Simulation summary

Q: What does DFT-r2SCAN give for the neutral Ge vacancy (V$_{Ge}$) in orthorhombic ordered Ge$_{0.5}$Sn$_{0.5}$O$_2$ (No. 65) (supercell size: 24 atoms, reference: pure elements)?
A: The formation energy is 12.32 eV.

Q: What does r²SCAN+D4 give for the neutral Cd vacancy (V$_{Cd}$) (site 1 of 2) in monoclinic BaSrCd$_4$P$_4$ (No. 12) (supercell size: 30 atoms, reference: pure elements) (remark: doubtful: it includes the strain energy of another functional's geometry)?
A: The formation energy is 2.64 eV.

Q: What does SevenNet-0+D3(BJ) (machine-learned potential) give for the neutral In vacancy (V$_{In}$) (next to 1 Ga and 3 S) in trigonal In$_2$Ga$_2$S$_3$Se (No. 156) (supercell size: 32 atoms, reference: pure elements)?
A: The formation energy is 2.22 eV.

Q: What does DFT-PBE give for a neutral O interstitial in NiO (R-3m) (28-atom cell, Ni-rich)?
A: The formation energy is 3.04 eV.

Task: estimate the MACE-MPA-0 (machine-learned potential) result for the neutral O vacancy (V$_{O}$) (next to 1 Ge and 2 Si) in orthorhombic ordered Ge$_{0.5}$Si$_{0.5}$O$_2$ (No. 65) (in-plane biaxial strain of -1.5%, (001)-oriented ({001} in the tetragonal setting), supercell size 24 atoms, elemental reference states).
Answer: formation energy 4.84 eV

Q: What does DFT-r2SCAN give for the neutral Pb vacancy (V$_{Pb}$) (next to 4 C) in tetragonal Pb$_4$C$_3$Ge (No. 115) (supercell size: 32 atoms, reference: pure elements)?
A: The formation energy is 4.01 eV.

Q: What does MACE-MPA-0 (machine-learned potential) give for the neutral C vacancy (V$_{C}$) (site 4 of 5) in trigonal MoSi$_4$C$_5$ (No. 156) (supercell size: 40 atoms, reference: pure elements)?
A: The formation energy is 2.42 eV.

Task: estimate the optB88-vdW result for the neutral Ta vacancy (V$_{Ta}$) in trigonal HfTaSe$_4$ (No. 164) (supercell size: 24 atoms, reference: pure elements).
Answer: formation energy 2.92 eV

Q: What does PET-OMat-S (machine-learned potential) give for the neutral Ga vacancy (V$_{Ga}$) in trigonal AuSb$_2$GaTe$_5$ (No. 156) (supercell size: 36 atoms, reference: pure elements) (remark: doubtful: it includes the strain energy of another functional's geometry)?
A: The formation energy is 0.77 eV.

Q: What does PBEsol+D3 give for a neutral Si-on-Sn antisite (site 1 of 2) in Sn2Si3C5 (Cm) (30-atom cell, from the pure elements) (remark: doubtful: it includes the strain energy of another functional's geometry)?
A: The formation energy is -2.00 eV.

Q: What does DFT-r2SCAN give for the neutral W vacancy (V$_{W}$) in a sheet of WSe$_2$ (supercell size: 36 atoms, chemical potential limit: Se-rich) (remark: doubtful: it includes the strain energy of another functional's geometry)?
A: The formation energy is 3.74 eV.

Task: estimate the DFT-PBEsol result for a neutral Ga interstitial in GaP (C2/m) (under -1% of biaxial strain in the (11-20) plane, 36-atom cell, Ga-rich).
Answer: formation energy 2.71 eV

Q: What does DFT-r2SCAN give for neutral interstitial H (H$_{i}$) in trigonal GaSb (No. 156) (supercell size: 36 atoms, chemical potential limit: Sb-rich) (remark: doubtful)?
A: The formation energy is 1.39 eV.

Task: estimate the PBE+D3(BJ) result for a neutral Sn-on-Ti antisite defect (Sn$_{Ti}$) in trigonal TiSnS$_3$Se (No. 156) (supercell size: 24 atoms, reference: pure elements).
Answer: formation energy 2.87 eV

Task: estimate the DFT-PBE result for a neutral La-on-Mg antisite in Mg3La3TlGa2 (P3) (27-atom cell, from the pure elements).
Answer: formation energy 0.86 eV

Task: estimate the DFT (LDA) result for neutral interstitial H (H$_{i}$) in tetragonal Ti$_2$Ge$_2$SeS (No. 99) (supercell size: 24 atoms, reference: pure elements).
Answer: formation energy 1.02 eV

Q: What does PET-OMAD-S (machine-learned potential) give for a neutral As vacancy in Ga3PAsSb (P3m1) (24-atom cell, from the pure elements)?
A: The formation energy is 2.58 eV.

Q: What does rev-vdW-DF2 give for the neutral S vacancy (V$_{S}$) in tetragonal ordered PbS$_{0.5}$Se$_{0.5}$ (No. 129) (supercell size: 32 atoms, reference: pure elements)?
A: The formation energy is 2.40 eV.

Q: What does DFT-PBE give for the neutral Pb vacancy (V$_{Pb}$) (site 1 of 3) in triclinic Pb$_5$CdTe$_6$ (No. 2) (supercell size: 24 atoms, reference: pure elements)?
A: The formation energy is 1.93 eV.

Task: estimate the DFT-PBEsol result for a neutral Sr-on-Ba antisite defect (Sr$_{Ba}$) (next to 8 Ba) in cubic ordered Ba$_{0.75}$Sr$_{0.25}$ (No. 225) (supercell size: 32 atoms, chemical potential limit: Ba-rich).
Answer: formation energy -0.06 eV

Q: What does r²SCAN+rVV10 give for the neutral Ge vacancy (V$_{Ge}$) (site 2 of 3) in monoclinic ordered Sn$_{0.2}$Si$_{0.3}$Ge$_{0.5}$ (No. 8) (supercell size: 30 atoms, reference: pure elements)?
A: The formation energy is 2.39 eV.

Q: What does PET-OMat-S+D3(BJ) (machine-learned potential) give for a neutral Ge-on-Zn antisite defect (Ge$_{Zn}$) (site 1 of 2) in rhombohedral Zn$_2$SnGeO$_6$ (No. 146) (supercell size: 40 atoms, reference: pure elements)?
A: The formation energy is 1.80 eV.

Q: What does optB86b-vdW give for a neutral vacant gallium site (Va_Ga) (site 3 of 4) in Ga4TeSeS2 (P3m1, #156) (32 atoms per supercell, pure elements as reference) (remark: doubtful: it includes the strain energy of another functional's geometry)?
A: The formation energy is 2.71 eV.

Task: estimate the revPBE result for the neutral Cd vacancy (V$_{Cd}$) in rhombohedral CdZnSSe (No. 160) (supercell size: 28 atoms, reference: pure elements) (remark: doubtful: it includes the strain energy of another functional's geometry).
Answer: formation energy 3.22 eV